First-principles data

## monoclinic InGaO3, pressurized to 2.5 GPa
LDA results
remark: doubtful
direction-averaged hole mass m_h (harmonic mean): 5.115 m0

## wurtzite CdO, (0001) in-plane biaxial strain of +2%, no out-of-plane cell relaxation
PBE+SOC results
theoretical E_gap: 0.00 eV
lab value: unstrained CdO (Fm-3m): optical gap 2.5 eV (direct)

## Ba2TiPbO6 (space group Amm2, no. 38), +3.6% biaxial strain parallel to (100)
GGA-PBEsol results
volume: 15.1 Å³/atom

## MoNiSi (space group F-43m, no. 216)
LDA results
net magnetic moment μ: 0.00 μ_B/atom